First-principles data

1. Na3Fe2(PO4)3 in C2/c: r²SCAN+U largest site-resolved magnetic moment 4.00 μB, net magnetization 0.00 T, min(E_non-FM) − EFM -21 meV per magnetic atom
2. VHPO4 in Cmcm: r²SCAN+U largest site-resolved magnetic moment 2.04 μB, net magnetization 0.00 T, min(E_non-FM) − EFM -489 meV per magnetic atom
3. NaEuAu5Si3 in P4mm: r2SCAN largest site-resolved magnetic moment 6.83 μB, net magnetization 0.41 T, magnitude of the spin polarization at the Fermi level 24 %, min(E_non-FM) − EFM 0.0 meV per magnetic atom
4. LiMnNbTe4 in I-4: r2SCAN largest site-resolved magnetic moment 4.34 μB, net magnetization 0.00 T, min(E_non-FM) − EFM -7 meV per magnetic atom
5. PbMn2O4 in P2_1/m: r²SCAN+U+rVV10 largest site-resolved magnetic moment 3.31 μB, net magnetization 0.00 T, min(E_non-FM) − EFM -46 meV per magnetic atom
6. FeV2Se4 in I4_1md: r2SCAN largest site-resolved magnetic moment 3.51 μB, net magnetization 0.00 T
7. La5TiBi3 in P6_3/mcm: r²SCAN+rVV10 largest site-resolved magnetic moment 2.05 μB, net magnetization 0.00 T, magnitude of the spin polarization at the Fermi level 0.0 %, min(E_non-FM) − EFM -9 meV per magnetic atom
8. ZnFeI2F2 in I4_122: r²SCAN+U largest site-resolved magnetic moment 3.35 μB, net magnetization 0.00 T, min(E_non-FM) − EFM -9 meV per magnetic atom
9. CaTaN2 in P6_3/mmc: r2SCAN largest site-resolved magnetic moment 0.21 μB, net magnetization 0.14 T, magnitude of the spin polarization at the Fermi level 33 %, min(E_non-FM) − EFM 3 meV per magnetic atom
10. Ti4Fe4H in I4/mmm: r2SCAN largest site-resolved magnetic moment 2.07 μB, net magnetization 0.28 T, magnitude of the spin polarization at the Fermi level 3 %, min(E_non-FM) − EFM 25.4 meV per magnetic atom
11. MgTi2O4 in P-4m2: PBE largest site-resolved magnetic moment 0.38 μB, net magnetization 0.08 T, magnitude of the spin polarization at the Fermi level 56 %, min(E_non-FM) − EFM -2 meV per magnetic atom
12. Ta8CoTe in P4/nmm: r²SCAN+rVV10 largest site-resolved magnetic moment 1.44 μB, net magnetization 0.08 T, magnitude of the spin polarization at the Fermi level 4 %, min(E_non-FM) − EFM 0.2 meV per magnetic atom